Calculated properties

Within HSE06, a neutral Zr vacancy in Zr4TiN5 in I4/m (30-atom cell) is found to have a density of electronic states g(E) within roughly 0.4 eV on either side of the Fermi level of 0.205 states/eV per atom.

Within vdW-DF-C09, Y3Ag3Si2Ge in P31m is found to have a density of electronic states g(E) within roughly 0.4 eV on either side of the Fermi level of 0.197 states/eV per atom.

Mn5Si3-type Zr5Si3 in P63/mcm was studied in HSE06, where its density of electronic states g(E) within roughly 0.4 eV on either side of the Fermi level equals 0.376 states/eV per atom.

Within r2SCAN, tantalum replacing manganese in L12 MnPt3 (1-in-8 replacement) (remark: doubtful) is found to have a density of electronic states g(E) within roughly 0.4 eV on either side of the Fermi level of 0.667 states/eV per atom.